DFT results

| formula | space group | method | remark | result |
|---|---|---|---|---|
| GaAlB2N4 | P3m1 | optB88-vdW | doubtful: it includes the strain energy of another functional's geometry | formation energy -0.89 eV/atom |
| ordered BiBr$_{1.5}$I$_{1.5}$ | Cm, monoclinic | r2SCAN+rVV10 | - | hole mass (harmonic mean over directions) 0.794 m_e |